At the r2SCAN level, SiGe7 [P3m1] (-4.5% uniaxial strain along [0001]) shows a lowest zone-center optical phonon frequency (negative if imaginary) of 49.78 cm⁻¹.
At the PBEsol level, tetragonal Pb4 Sn1 Te5 [I4/mmm] shows a lowest zone-center optical phonon frequency (negative if imaginary) of 18.42 cm⁻¹.